DFT results

We ran G0W0 from r2SCAN (with r2SCAN's spin-orbit coupling added) on Al₂SeS₂ (No. 9) and found that its computed lowest direct G₀W₀ quasiparticle gap including SOC is 3.93 eV and its lowest direct bandgap relative to the fundamental bandgap (one-shot GW with spin-orbit interaction) is 0.03 eV.

When SrLaAlO4 (I4mm) is calculated with G0W0 from r2SCAN (with r2SCAN's spin-orbit coupling added), the computed lowest direct G₀W₀ quasiparticle gap including SOC is 5.67 eV and the lowest direct bandgap relative to the fundamental bandgap (one-shot GW with spin-orbit interaction) is 0.22 eV.

We ran G0W0 from r2SCAN (with r2SCAN's spin-orbit coupling added) on SrZnSe2 (I-42d) and found that its computed lowest direct G₀W₀ quasiparticle gap including SOC is 2.66 eV and its lowest direct bandgap relative to the fundamental bandgap (one-shot GW with spin-orbit interaction) is 0.00 eV.

We ran G0W0 from r2SCAN (with r2SCAN's spin-orbit coupling added) on 2H-AgInO2 (P63/mmc) and found that its computed lowest direct G₀W₀ quasiparticle gap including SOC is 2.67 eV and its lowest direct bandgap relative to the fundamental bandgap (one-shot GW with spin-orbit interaction) is 0.91 eV.

When CaNbO₄ (No. 2) is calculated with G0W0 from r2SCAN (with r2SCAN's spin-orbit coupling added), the computed lowest direct G₀W₀ quasiparticle gap including SOC is 5.40 eV and the lowest direct bandgap relative to the fundamental bandgap (one-shot GW with spin-orbit interaction) is 0.05 eV.

When CaY₂O₄ (No. 227) is calculated with G0W0 from r2SCAN (with r2SCAN's spin-orbit coupling added), the computed lowest direct G₀W₀ quasiparticle gap including SOC is 6.60 eV and the lowest direct bandgap relative to the fundamental bandgap (one-shot GW with spin-orbit interaction) is 0.09 eV.

We ran G0W0 from r2SCAN (with r2SCAN's spin-orbit coupling added) on Ca₃WO₆ (No. 14) and found that its computed lowest direct G₀W₀ quasiparticle gap including SOC is 5.45 eV and its lowest direct bandgap relative to the fundamental bandgap (one-shot GW with spin-orbit interaction) is 0.22 eV.

When NaNbO3 (R3c) is calculated with G0W0 from r2SCAN (with r2SCAN's spin-orbit coupling added), the computed lowest direct G₀W₀ quasiparticle gap including SOC is 4.60 eV and the lowest direct bandgap relative to the fundamental bandgap (one-shot GW with spin-orbit interaction) is 0.00 eV.

When hexagonal CrSi₂ is calculated with G0W0 from r2SCAN, the computed lowest direct G₀W₀ quasiparticle gap including SOC is 0.75 eV and the lowest direct bandgap relative to the fundamental bandgap (one-shot GW with spin-orbit interaction) is 0.22 eV.

When Li₂CdTiO₄ (No. 119) is calculated with G0W0 from r2SCAN (with r2SCAN's spin-orbit coupling added), the computed lowest direct G₀W₀ quasiparticle gap including SOC is 4.03 eV and the lowest direct bandgap relative to the fundamental bandgap (one-shot GW with spin-orbit interaction) is 0.57 eV.

We ran G0W0 from r2SCAN (with r2SCAN's spin-orbit coupling added) on CsSnSe3 (P-1) and found that its computed lowest direct G₀W₀ quasiparticle gap including SOC is 2.49 eV and its lowest direct bandgap relative to the fundamental bandgap (one-shot GW with spin-orbit interaction) is 0.26 eV.

When YSb₁₅O₂₄ (No. 6) is calculated with G0W0 from r2SCAN (with r2SCAN's spin-orbit coupling added), the computed lowest direct G₀W₀ quasiparticle gap including SOC is 4.14 eV and the lowest direct bandgap relative to the fundamental bandgap (one-shot GW with spin-orbit interaction) is 0.14 eV.